First-principles data

## copper(II) orthovanadate in P2<sub>1</sub>/c, Si<sub>V</sub>, 1 in 4
SOGGA11 results
remark: not the ground state; doubtful: it includes the strain energy of another functional's geometry
substitution energy: 0.90 eV

## ordered GaSe<sub>0.5</sub>S<sub>0.5</sub> in R3m
rev-vdW-DF2 results
calculated smallest direct gap: 1.026 eV

## ZnN2H4Te in P21, neutral H vacancy (site 1 of 4), 32-atom cell
r²SCAN results
net spin moment of the cell: 1 μB

## Mg<sub>3</sub>TiNi<sub>4</sub> intermetallic in P4/mmm, (110) surface, 10.5 Å film
BEEF-vdW results
work function: 4.16 eV

## silver technetium bromide Ag<sub>2</sub>TcBr<sub>6</sub> in R-3, isolated sheet, 2 layers
HSE06 results
remark: doubtful: the cells may be in different spin or electronic states, so their differences needn't come from the stated change
density of states within about 0.2 eV of the Fermi level: 0.641 states/eV per atom

## Pb<sub>3</sub>Sn<sub>3</sub>S<sub>2</sub>Se<sub>4</sub> in P-3m1, (10-10) surface, 10.9 Å film
HSE06 results
ionization energy: 4.82 eV

## Ni4Cu3Zn in I4/mmm, (100) surface, 7.9 Å film
HISS results
remark: doubtful: it includes the strain energy of another functional's geometry
surface energy: 1.74 J/m²

## ordered Hg<sub>0.2</sub>Zn<sub>0.8</sub>Se<sub>0.2</sub>Te<sub>0.8</sub> in R3m, Sb<sub>Hg</sub>, 1 in 4
LDA results
calculated gap between filled and empty levels: 0.000 eV

## SrTi4O8 in R-3m, Mn substituting for Ti (site 1 of 2), 1 in 8
PBEsol results
substitution energy: 3.38 eV

## tantalum tungsten molybdenum nitride TaW<sub>3</sub>Mo<sub>2</sub>N<sub>6</sub> in Cm, neutral V<sub>Mo</sub> (site 1 of 2), 36-atom cell, from the pure elements
MACE-MPA-0 (machine-learned potential) results
formation energy: 0.21 eV

## ordered PtSe<sub>0.25</sub>S<sub>0.75</sub> in Pm-3m
HSE06 results
remark: doubtful: it includes the strain energy of another functional's geometry
formation energy: 0.04 eV per atom

## MgCd3SeTe3 in Amm2, As substituting for Se, 1 in 4
r²SCAN results
lattice constant a: 4.528 Å
lattice constant b: 9.109 Å
lattice constant c: 12.85 Å
mean distance from the doped site to its 4 nearest neighbours: 2.613 Å
change in volume per atom: -0.188 %

## Na<sub>3</sub>MgHP<sub>2</sub>O<sub>8</sub> in P-1, neutral V<sub>P</sub>, 45-atom cell
r2SCAN+D3(BJ) results
net spin moment of the cell: 1 μB
largest spin moment on one atom: 0.841 μB

## Mn2CoCu3Ni2 in Fmmm
PET-OMat-S (machine-learned potential) results
transverse speed of sound in a polycrystal: 2.830 km/s
elastic Debye temperature: 414.0 K

## nickel palladium silicide NiPd<sub>2</sub>Si<sub>4</sub> in C2/m
r²SCAN results
reflectance at 589 nm: 53.98 %
refractive index at 589 nm: 3.384
extinction coefficient at 589 nm: 3.193
refractive index at 193 nm: 1.608
extinction coefficient at 193 nm: 2.327

## Ti<sub>2</sub>PtNiAl<sub>2</sub> intermetallic in P-6m2, neutral Al<sub>Pt</sub>, 36-atom cell
r²SCAN results
mean outward shift of the defect site's first shell of neighbours: 0.019 Å
largest shift of a host atom: 0.128 Å